Simulation summary

- FePt₄ [C2, #5]: r2SCAN ω_p 3.91 eV, Fermi velocity v_F (rms) 3.78 ×10⁵ m/s, product of electrical resistivity ρ and carrier mean free path λ 15.2 ×10⁻¹⁶ Ω m², ħω_p,min 3.68 eV, plasma frequency along the direction where it is highest 4.04 eV, ρ_0λ along the best axis 13.9 ×10⁻¹⁶ Ω m²
- Mo3Zn3N [Fd-3m]: r2SCAN ω_p 2.42 eV, Fermi velocity v_F (rms) 2.32 ×10⁵ m/s, product of electrical resistivity ρ and carrier mean free path λ 20.5 ×10⁻¹⁶ Ω m²
- AuY₅Zn₂ [I4/mcm, #140]: r2SCAN ω_p 1.89 eV, Fermi velocity v_F (rms) 1.89 ×10⁵ m/s, product of electrical resistivity ρ and carrier mean free path λ 29.3 ×10⁻¹⁶ Ω m², ħω_p,min 1.53 eV, plasma frequency along the direction where it is highest 2.04 eV, ρ_0λ along the best axis 26.4 ×10⁻¹⁶ Ω m²
- Ba2Au3Ga4Al [P-4m2]: r2SCAN ω_p 4.44 eV, Fermi velocity v_F (rms) 6.03 ×10⁵ m/s, product of electrical resistivity ρ and carrier mean free path λ 15.9 ×10⁻¹⁶ Ω m², ħω_p,min 3.13 eV, plasma frequency along the direction where it is highest 4.96 eV, ρ_0λ along the best axis 12.4 ×10⁻¹⁶ Ω m²